According to r²SCAN, an O atom (bonded to 1 In and 2 Ga; 3.11 Å from the defect) at an O vacancy (charge 0; the missing O was bonded to 1 In, 1 Ga and 1 Zn; nearest metals Ga at 1.5 Å, In at 1.7 Å, Zn at 2.0 Å, Ga at 3.1 Å and Zn at 3.5 Å) in non-crystalline In–Ga–Zn oxide with [In]:[Ga]:[Zn] = 2:1:1 (remark: not checked against measurements; a learned potential made the glass; with the core hole its sign may differ) has an initial-state contribution to the O 1s binding energy shift from the average over O atoms in the defect-free film of 0.49 eV and a ΔEB(O 1s, initial state) with respect to the same site in the defect-free cell of -0.15 eV.
According to rev-vdW-DF2, the vanadium substitutional V_Hf in free-standing ML 1T-HfS2 (remark: not checked against measurements) has a formation energy when neutral (from bcc V and hcp Hf) of 2.90 eV.
At the r²SCAN+rVV10 with HSE06 band edges level, an indium atom occupying an arsenic lattice site (In_As) in monoclinic arsenic triselenide in C2/m (4i Wyckoff site, 6 Se neighbours, mean distance 2.68 Å) (remark: a further charge may be stable; this method missed its lab check) shows a single stable charge state of the dopant of 0.00 e.
According to r²SCAN, an O atom (bonded to 1 Ga and 3 Zn; 2.98 Å from the defect) at an O vacancy holding two H (charge 0; as two H on metals; the missing O was bonded to 3 In and 1 Zn; nearest metals Zn at 1.9 Å, In at 2.2 Å, In at 2.2 Å, In at 2.3 Å and Zn at 3.0 Å) in am-InGaZnO4 (remark: not checked against measurements; a learned potential made the glass; with the core hole its sign may differ) has an initial-state contribution to the O 1s binding energy shift from the average over O atoms in the defect-free film of 0.87 eV and a ΔEB(O 1s, initial state) with respect to the same site in the defect-free cell of 0.09 eV.
According to r²SCAN, asymmetric CSL boundary of fcc Cu with an C interstitial, Σ75, 52.2°, (3 -4 0)/(2 -11 10) (site at rank 24 of 70 in descending stability according to a machine-learned interatomic potential, solute atoms per area 1.04 nm⁻²) has a nearest-neighbor C-Cu distance (shortest) of 1.94 Å, a Bader charge qB of the C impurity of -1.02 e and a Voronoi volume of the C solute of 7.7 Å3.
At the rev-vdW-DF2 level, AlH3(N(CH3)3) adsorbed on Al/Sc-terminated Al3Sc(111) (remark: some starts fell apart, so it may be short-lived) shows a longest Al-H bond length in the adsorbate of 1.76 Å.
At the r²SCAN+rVV10 level, monoclinic (P21/c) ZrO2 with Mg on 6.25% of the cation sites and compensating vacancies on 3.12% of the O sites (clamped to the polar phase's (001) plane at +2% biaxial strain, in its own lowest orientation, one quasi-random Zr30Mg2O62 cell) (remark: not checked against measurements) shows a short lattice constant of the pseudocubic cell of 5.141 Å, an intermediate axis length of the pseudocubic unit cell of 5.168 Å and a longest cell edge in the pseudocubic setting of 5.344 Å.
According to dielectric-dependent r²SCAN hybrid on r²SCAN geometries, vacancy on the C sublattice at the Si core of the 90° Shockley partial in the basal plane of hexagonal silicon carbide in P63mc (4H polytype, Burgers vector 1/3⟨1-100⟩, line along ⟨11-20⟩, glide plane (0001), core structure: glide set, with the double-period reconstruction, one defect per 12.3 Å of line) (remark: the same calculation in r2SCAN missed its lab check in Si) has a binding energy to the dislocation (positive = attractive) for a mid-gap Fermi level, charge state 0 at the core and +2 in the bulk of 2.43 eV.
According to HSE06 (partly with r²SCAN force constants) + T-matrix and Boltzmann transport, Sn on Ge's site in zinc-blende GeSi in F-43m (ordered model, neutral, 1e20 defects/cm³) (remark: the same calculation in r2SCAN missed its lab check; the real, disordered material conducts heat much less well) has a mean inverse phonon lifetime at 0.5 THz from the defect mass difference alone of 0.0039 ns⁻¹, a mean inverse phonon lifetime at 1 THz from the defect mass difference alone of 0.073 ns⁻¹, a mean inverse phonon lifetime at 1.5 THz from the defect mass difference alone of 0.50 ns⁻¹, a mean inverse phonon lifetime at 2 THz from the defect mass difference alone of 3.0 ns⁻¹, a mean inverse phonon lifetime at 3 THz from the defect mass difference alone of 32 ns⁻¹ and a mean inverse phonon lifetime at 4 THz from the defect mass difference alone of 17 ns⁻¹.
At the PBEsol level, the band of the bend of GeH bonded to three Ge (2 modes per cell) at the reacting site after the step O-H* + MoO2Cl2 → O-MoO2Cl* + HCl on Ge(100)-(2×1) with 0.5 ML OH and 0.5 ML H (one of each on every dimer, OH all on one side of the row) (computational cell 1.3 nm² in area) (remark: not checked against measurements; the product may have lower forms) shows an IR intensity per cell with the field normal to the surface of 0.1 km/mol.
At the HISS level, a bromine atom occupying an oxygen lattice site (Br_O) in m-hafnium oxide (3-coordinate O site, mean O–Hf bond length 2.08 Å, spin-only moments 1 μB (charge 0) and 0 μB (charge -1)) (remark: the host also self-traps holes; such values missed their lab check) shows a 0 K emission peak width (FWHM) for capture of a VBM hole by the -1 charge state of 0.47 eV.
At the rev-vdW-DF2//r²SCAN+rVV10 level, BCl3 adsorbed on bare bixbyite Y2O3(111) (coverage 0.52 per nm², reacted: split into BCl2 (on O) and Cl (on Y), 1 B-Cl bond opened) (remark: not checked against measurements; other products may be lower) shows a reaction energy for chemisorption from the gas, with reaction at the surface (negative = exothermic) of -3.89 eV.
At the PBEsol on r²SCAN+rVV10 geometries level, perovskite LaAlO3 ((110) film at +2% biaxial strain, space group C2/c, pseudocubic axes a ≤ b) (remark: not checked against measurements) shows an average Born effective charge of O along the a axis of -2.44 e, an average Born dynamical charge of O along b of -2.44 e and an average c-axis Born charge of oxygen of -2.48 e.
At the RPBE//r²SCAN+rVV10 level, triisobutylaluminium adsorbed on W (110), bare (1.48 nm² of surface per supercell) (remark: not checked against measurements) shows a molecular adsorption energy (negative if bound) of -0.01 eV.
At the rev-vdW-DF2 on r²SCAN+rVV10 geometries level, isolated Cr atom on substrate-free 1H-MoS2 single layer with two side-by-side through-thickness S divacancies (remark: not checked against measurements; assumes that the spin changes freely) shows a permeation barrier across the sheet, referenced to the landing site of 1.48 eV.
According to RPBE-D3//r²SCAN+rVV10, B2H6 on the bare p(2×2)-reconstructed Si(100) surface with buckled dimers (molecular adsorbate, areal density 0.85 nm⁻²) (remark: the same calculation in r2SCAN+rVV10 missed its lab check; at best metastable, as a reacted form is lower in r2SCAN+rVV10) has an adsorbate binding energy Eb (more negative = stronger binding) of -0.32 eV.
According to PBEsol, Si substituting for Ni at the coincidence interface of NiAl(110) with Si-terminated 3C-SiC(111) (1.16 nm² of interface per solute atom, surface cell ratio 10:14, relative rotation 10.9°, residual SiC strain 1.4% / -0.6%) (remark: not checked against measurements; an idealized interface, with no sites tried inside the SiC) has a solute binding energy at the most stable site relative to a substitutional site in bulk NiAl, negative if bound of -0.90 eV.
At the HSE06 level, tetragonal Pd5GaAs (palladium gallium arsenide) in P4/mmm (structure optimized with r2SCAN) shows a ρλ along the a axis at constant λ of 41.7 ×10⁻¹⁶ Ω m², a (ρ₀λ)_c, constant mean free path of 34.9 ×10⁻¹⁶ Ω m² and a ρλ product (constant mean free path, from the direction-averaged conductivity) of 39.1 ×10⁻¹⁶ Ω m².
According to rev-vdW-DF2//r²SCAN+rVV10, bis(tert-butylimido)bis(dimethylamido)molybdenum adsorbed on a full inhibitor layer of butylphosphonic acid (bound by BuPO3H2 + OH* → PC4H10O3* + H2O; 5.4 per nm²) on amorphous Al2O3 with 7.2 OH per nm² (1.11 nm² cell) (remark: not checked against measurements; crowded by its periodic images; one patch of a glass that a learned potential made; the reference layer relaxed to a lower form; the slab has a lower form) has a molecular adsorption energy (negative if bound) of -0.72 eV.
According to HSE06 on r²SCAN+rVV10 geometries, a free-standing (100) film of 4 cation layers cut from body-centred tetragonal (P42/mnm) ZnO (indexed on a 5.5 × 5.5 × 3.3 Å cell, bare) (remark: not checked against measurements; the k-mesh can miss a band edge) has an average ionization potential of the two surfaces of 6.62 eV, a χ (mean of both faces) of 3.95 eV and a calculated bandgap energy (counting any surface states) of 2.68 eV.
At the r²SCAN level, interstitial H in amorphous In-Ga-Zn oxide (In:Ga:Zn = 5:1:3) (charge -1, with H bonded to Zn at 1.71 Å, In at 1.90 Å, and 2.58 Å from the nearest O) (remark: a learned potential made the glass; this method's wavenumbers just missed their lab check) shows a harmonic ν_max of H of 1418 1/cm and a net charge on H by Bader partitioning of -0.43 e.
At the r²SCAN level, a Ga atom (bonded to 4 O; 3.09 Å from the defect) at an O vacancy (charge +2; the missing O was bonded to 2 Ga and 1 Zn; nearest metals Ga at 2.0 Å, Zn at 2.4 Å, Ga at 2.9 Å, Ga at 3.0 Å and Ga at 3.1 Å) in amorphous Ga-Zn-O with Ga:Zn = 5:1 (remark: not checked against measurements; a learned potential made the glass; includes a lasting rearrangement of the glass; without the cell's charged background, about 0.2 eV higher per unit of positive charge; with the core hole its sign may differ) shows an initial-state contribution to the Ga 1s binding energy shift from the average over Ga atoms in the defect-free film of 0.71 eV and a ΔEB(Ga 1s, initial state) with respect to the same site in the defect-free cell of 0.51 eV.
At the r²SCAN level, the C-doped (10-13)[1-210] symmetric tilt grain boundary in hcp Ru (segregant areal density 1.5 nm^-2) (remark: this method missed its lab check) shows a lowest segregation energy E_seg,min with respect to the most stable solute site in bulk Ru (negative if bound) of -1.34 eV.
According to r²SCAN, a free-standing 0.42 nm thick (110) film of TiAl in P4/mmm (indices of the four-atom cell, 3 atomic layers, both faces Al-terminated, 300 K, current along [1-10], by projection on atomic spheres) has a fraction of the ballistic conductance carried by layer 1 from the top (Al) of 8.5 % and a fraction of the ballistic conductance carried by layer 2 from the top (Ti) of 82.9 %.
According to transition-state theory on PBEsol with r²SCAN+rVV10's prefactor, a single Au adatom at an A step (with a square microfacet) of Al(111) (remark: the same calculation in r2SCAN+rVV10 missed its lab check on barriers) has a Γ_hop per path for step descent at 25 °C of 2.1e+07 s⁻¹, a Γ_hop per path for step descent at 100 °C of 2e+08 s⁻¹, a Γ_hop per path for step descent at 250 °C of 2.6e+09 s⁻¹ and a Γ_hop per path for step descent at 400 °C of 1.1e+10 s⁻¹.
At the LAK on r²SCAN geometries level, an In atom (bonded to 4 O at 2.01 to 2.07 Å) in non-crystalline In–Ga–Zn oxide with [In]:[Ga]:[Zn] = 4:2:3 (quenched sample no. 3, free of defects) (remark: such values missed their lab check, which had only other elements; a learned potential made the glass) shows a ¹¹⁵In quadrupolar coupling constant C_Q of 192 MHz.
According to B2GP-PLYP-D3(BJ)//ωB97X-D3(BJ), the gas-phase dissociative electron attachment e⁻ + ZnCpEt → ZnEt⁻ + Cp (remark: not checked against measurements) has a thermochemical threshold Eth(0 K) of 2.33 eV.
According to LDA, perovskite-type CaZrO3 (coherently strained (001) film, biaxial ε∥ = -1%, P21/m symmetry, referred to pseudocubic axes with b ≥ a) (remark: the same calculation in PBEsol on the r2SCAN+rVV10 structure missed its lab check) has an ε∞,aa of 4.72, an optical dielectric constant along the b axis of 4.62 and a high-frequency dielectric constant along c of 4.73.
According to ωB97X-D3(BJ), gaseous GeCl2(NMe2) (name: dichloro(dimethylamido)germanium) has a net atomic charge of germanium in the Hirshfeld scheme of 0.36 e, a Hirshfeld (stockholder) charge of each Cl atom of -0.17 e, a NMe₂ fragment Hirshfeld charge of -0.03 e, a Ge Hirshfeld spin population of 0.50, a Hirshfeld Nα − Nβ for each Cl atom of 0.12 and a Hirshfeld α − β electron population of the N(CH₃)₂ fragment of 0.27.
According to r²SCAN, wurtzite Al0.67Sc0.33N alloyed with Ga at 16.7% of the cation sites ((0001) film, +3% biaxial strain, one Al24Sc16Ga8N48 SQS, single-domain) (remark: not checked against measurements) has a stress-form piezoelectric constant (e33) of 3.29 C m⁻², a stress-form piezoelectric constant (e31) of -0.57 C m⁻², a stress-form piezoelectric constant (e15) of -0.06 C m⁻² and a piezoelectric modulus e31,f of a laterally clamped film of -3.07 C m⁻².
At the r²SCAN level, Si replacing Ta at a stacking fault with (0001) fault plane in hexagonal tantalum disilicide in P6222 (R = 1/6[2-1-10]) shows a Bader charge on Si at the site closest to the fault plane of -0.18 e, a nearest-neighbour distance of Si at the site closest to the fault plane of 2.351 Å, a Bader charge on Si in the bulk-like region far from the fault of -0.11 e, a Si nearest-neighbour distance far from the fault plane of 2.379 Å and a defect relaxation volume away from the fault, in the bulk-like region of 1.0 Å3.
At the RPBE level, diffusion of the pair of substitutional Cu and a vacancy on N sites along the Σ5 (310)[001] symmetric tilt grain boundary in rock-salt TiN (remark: not checked against measurements) shows an energy change on moving the defect from bulk TiN to the boundary (negative if energetically favourable) of -4.10 eV.